Calculated properties

Task: estimate the optB86b-vdW result for RbNaIn2Si2 [P4mm].
Answer: ΔEf 0.04 eV/atom

Task: estimate the DFT-LDA result for Ti2GeN [R-3m].
Answer: ΔEf -1.44 eV/atom